Simulation summary

Crystal  Space group  Case  Theory  Remark  Result
amorphous indium gallium zinc oxide with an atomic ratio of In:Ga:Zn = 1:4:1  -  Ga atom (bonded to 5 O at 1.86 to 2.09 Å), non-defective cell, melt-quench realization 6  LAK on r2SCAN geometries  such values missed their lab check; a learned potential made the glass  ⁷¹Ga quadrupolar coupling constant C_Q 20.2 MHz
the reaction Rh(CH2CHCHCH2)(Cp)* + O* → Rh(cyclo[CCHCHCHCH])(CH2CHCHCH2)* + OH* on Rh(211) precovered with 7.9 O per nm²  -  1.78 nm² cell  r2SCAN+rVV10//rev-vdW-DF2  the same calculation in rev-vdW-DF2 missed its lab check on clean surfaces' barriers; the layer rearranges into a higher form than its reference, and a lower one may exist; the barrier may be too high, as the path starts above the reactants' lowest state; the surface itself rearranges; the slab's lower magnetic state isn't used  activation energy relative to the separately adsorbed reactants 1.80 eV
an extra Li atom in amorphous TiSi  -  relaxed from the largest voids, mean over sites  DFT (r2SCAN)  a learned potential made the glass  net atomic charge of Li at its resting site from Bader analysis 0.81 e; V_Bader(Li) at the energy minimum 2.9 Å^3; m_Li at the local minimum 0 μB; separation of the lithium atom from its closest neighbor in the relaxed state 2.30 Å
gas-phase ligand-exchange reaction MoO₂I₂ + TiCl₄ → MoO₂ClI + TiCl₃I  -  -  ωB97M-V//ωB97X-D3(BJ)  not checked against measurements  ΔH_TS (298 K, singlet, step 1 of 2, vs. separated reactants) 16.3 kJ mol⁻¹
amorphous indium gallium zinc oxide with an atomic ratio of In:Ga:Zn = 2:3:1  -  O atom (bonded to 1 In, 1 Ga and 1 Zn; 2.90 Å from the defect) at interstitial H (charge +1; as a hydroxyl; nearest metals Ga at 2.5 Å, Zn at 2.6 Å, Zn at 2.8 Å, In at 2.9 Å and In at 2.9 Å)  LAK on r2SCAN geometries  such values missed their lab check; a learned potential made the glass  ¹⁷O QCC (C_Q) 3.77 MHz
Si₀.₅Ge₀.₅ (100) (2×1) dimer-reconstructed surface, one H per dimer atom, with 3.3 extra O/nm²  -  recoil ejection of SiO from the surface, 14.81 eV outward normal kick, whole SiO moiety with shared ligands, anchored by 3 Si-Ge and 1 O-Si bonds, Si 3.54 Å below the highest atom, 1.22 nm² cell, 0 K, 1 trajectory  r2SCAN molecular dynamics  -  SiO displacement along the outward normal at t = 6.86 fs 0.53 Å; SiO displacement along the outward normal at t = 14.94 fs 1.04 Å; SiO displacement along the outward normal at t = 23.72 fs 1.52 Å; SiO displacement along the outward normal at t = 34.13 fs 2.02 Å; SiO displacement along the outward normal at t = 46.13 fs 2.56 Å; SiO displacement along the outward normal at t = 56.53 fs 3.01 Å
splitting of surface-bound SiH₃Cl into adsorbed SiH₂Cl and one hydrogen adatom on the silicon-terminated (110) face of Mo₃Si precovered with 8.9 chlorine atoms per square nanometer  -  cell cross-section 1.35 nm^2  RPBE//rev-vdW-DF2  the saddle has no imaginary mode on a rigid slab; the layer rearranges into a higher form than its reference, and a lower one may exist; DFT didn't follow the whole path; it binds differently on the clean surface  TS energy shift, covered minus clean surface, gas-referenced 2.88 eV
monoclinic HfO₂  P2₁/c, #14  Y_Hf-Zr_Hf pair, spin-1 center in the +1 charge state, symmetry close to C1  PBEsol on HSE06 geometries  -  summed spin population Σρ(Hf) -0.05 electrons; summed spin population Σρ(O) 2.06 electrons; summed spin population Σρ(Y) 0.00 electrons; summed spin population Σρ(Zr) 0.00 electrons